formula; symmetry; system; functional; remark; result
NiAu5Cu6; Cmmm; (010) surface, 17.5 Å film; HSE06; doubtful: it includes the strain energy of another functional's geometry; surface energy 1.15 J/m2
Ba₂AuN; R3̄m; (112̄0)-oriented surface, film 6.0 angstroms in thickness; HSE12s+SOC; -; calculated band gap 0.87 eV